Calculated properties

Formula & Space group & Case & Theory & S (600 K, doping 1e+18 cm⁻³) [μV K⁻¹] & S (600 K, doping 1e+19 cm⁻³) [μV K⁻¹] & S (600 K, doping 1e+20 cm⁻³) [μV K⁻¹] & S (600 K, doping 1e+21 cm⁻³) [μV K⁻¹] \\
\hline
Ca2BN2H & Pnma & holes & r2SCAN with spin–orbit coupling & 679 & 482 & 293 & 140 \\